Calculated properties

Formula & Symmetry & Case & Method & Remark & Result \\
\hline
WFeV$_{2}$ & P4/mmm & - & HSE06 & - & V/N 13 Å3/atom \\
MoV$_{3}$Si$_{2}$Ge$_{2}$ & Pmm2 & - & r2SCAN & - & electron-phonon coupling constant λ 0.502; mean free path of electrons at 300 K 3.869 nm \\
AlGaSrTe$_{4}$ & P4/nbm & - & r²SCAN+D3(BJ)-ATM & without LO-TO splitting & ω$_{max}$(Γ) 333 cm^-1 \\
AlS & P6$_{3}$/mmc & at 6 GPa & r²SCAN+D3(BJ) & without LO-TO splitting & ω$_{max}$(Γ) 539 cm^-1 \\